Computed values

orthorhombic silicon carbodiimide nitride (Si₂CN₄) in Aea2, orthorhombic, interstitial Ni atom, each chemical potential set to the energy per atom of the pure element | HSE (remark: a lower state may be missing; a hybrid suits this metal reservoir poorly; not checked against measurements) | formation energy with Fermi level in mid gap 1.67 eV | most stable charge with Fermi level in mid gap 1 e | formation energy with Fermi level at valence band top (charge +2) -2.67 eV | formation energy with Fermi level at valence band top (charge +1) -1.22 eV | formation energy with Fermi level at valence band top (charge 0) 2.09 eV | formation energy with Fermi level at valence band top (charge -1) 6.17 eV
InAl3As4 in P-43m, interstitial K, an ordered alloy, with the pure elements as reservoirs | r²SCAN with HSE06 band edges (remark: a lower state may be missing; not checked against measurements) | formation energy with Fermi level in mid gap 2.36 eV | most stable charge with Fermi level in mid gap 1 e
ferroelectric lithium metaniobate in R3c, rhombohedral, interstitial As atom, each chemical potential set to the energy per atom of the pure element | HSE (remark: a lower state may be missing; an unsure finite-size correction; the guest may have taken a host atom's site; not checked against measurements) | formation energy with Fermi level in mid gap -0.60 eV
gallium monophosphide (GaP), interstitial Au atom, each chemical potential set to the energy per atom of the pure element | r²SCAN with HSE06 band edges (remark: a lower state may be missing; not checked against measurements) | formation energy with Fermi level in mid gap 3.17 eV | most stable charge with Fermi level in mid gap 1 e
monoclinic BiSbTe₃ in P2/m, monoclinic, As substituting for Sb, ordered structure, atoms exchanged with the bulk elements | rev-vdW-DF2 with HSE06 band edges (remark: an unsure finite-size correction; not checked against measurements) | formation energy with Fermi level in mid gap 0.35 eV | most stable charge with Fermi level in mid gap 0.00 e
tetragonal ordered Ga₀.₅Al₀.₅Sb in P4̄m2, tetragonal, Zr substituting for Al, ordered structure, atoms exchanged with the bulk elements | rev-vdW-DF2 with HSE06 band edges (remark: not checked against measurements) | formation energy with Fermi level in mid gap 1.38 eV | most stable charge with Fermi level in mid gap 1 e
Ga7AlAs8 in F-43m, interstitial Cu, an ordered alloy, with the pure elements as reservoirs | rev-vdW-DF2 with HSE06 band edges (remark: a lower state may be missing; not checked against measurements) | formation energy with Fermi level in mid gap 1.59 eV | most stable charge with Fermi level in mid gap 1 e
wurtzite CdSe in P63mc, Bi on Cd's site, with the pure elements as reservoirs | r²SCAN+rVV10 with HSE06 band edges (remark: not checked against measurements) | formation energy with Fermi level in mid gap 1.17 eV | most stable charge with Fermi level in mid gap 1 e
cubic cadmium monosulfide in F4̄3m, cubic, interstitial K atom, each chemical potential set to the energy per atom of the pure element | HSE (remark: a lower state may be missing; not checked against measurements) | formation energy with Fermi level in mid gap 0.11 eV | most stable charge with Fermi level in mid gap 1 e | formation energy with Fermi level at valence band top (charge +1) -0.94 eV
cubic ordered Ga₀.₇₅Al₀.₂₅P in P4̄3m, cubic, interstitial Cu atom, ordered structure, atoms exchanged with the bulk elements | HSE (remark: a lower state may be missing; not checked against measurements) | formation energy with Fermi level in mid gap 1.35 eV | most stable charge with Fermi level in mid gap 1 e | formation energy with Fermi level at valence band top (charge +1) 0.21 eV | formation energy with Fermi level at valence band top (charge 0) 2.35 eV
c-boron monophosphide, vanadium substituting for B, each chemical potential set to the energy per atom of the pure element | rev-vdW-DF2 with HSE06 band edges (remark: not checked against measurements) | formation energy with Fermi level in mid gap 3.72 eV | most stable charge with Fermi level in mid gap 0.00 e
ordered Hf₀.₅Zr₀.₅O₂ in P2₁, monoclinic, interstitial Co atom, ordered structure, atoms exchanged with the bulk elements | rev-vdW-DF2 with HSE06 band edges (remark: a lower state may be missing; not checked against measurements) | formation energy with Fermi level in mid gap 3.26 eV | most stable charge with Fermi level in mid gap 1 e